compound	space group	case	method	remark	result
bare buckled-dimer Ge(100)-p(2×2) + Br (6.3 nm⁻²)	-	recoil ejection of GeBr from the surface, single trajectory, recoil energy 7.012 eV, whole GeBr group kicked along the outward surface normal, 3 Ge–Ge bonds to the surface, group's Ge atom 2.18 Å below the topmost atom, 1.28 nm² cell, 0 K	r2SCAN molecular dynamics	-	largest displacement in the slab (as the GeBr comes clear) 0.88 Å
Ni2Al3	P-3m1, No. 164	La diffusing by the vacancy mechanism, substitutional on the Al site, paired with V_Al	RPBE on r2SCAN geometries	not checked against measurements; activation energies built on it missed their lab check	migration barrier (within the (001) plane) 2.57 eV; upper bound on the migration barrier (in all three dimensions) 3.32 eV; top of the highest hop in which the guest moves (above the lowest guest-vacancy pair) 2.57 eV
zinc-blende GaAs	F-43m	Nb on Ga's site, in its lowest form at each charge	DD-r2SCAN	-	relaxation volume (charge 0) 8.7 Å³; slope of the formation energy with tensile biaxial strain in the (001) plane (charge 0) -47 meV/%; slope of the formation energy with tensile strain under uniaxial stress along [110] (charge 0) -23 meV/%
amorphous indium gallium zinc oxide with an atomic ratio of In:Ga:Zn = 1:4:1	-	O atom (bonded to 1 In and 2 Ga at 1.90 to 2.18 Å), pristine, quenched model 5	r2SCAN with semicore states	such values missed their lab check; a learned potential made the glass	quadrupole coupling C_Q of ¹⁷O 4.41 MHz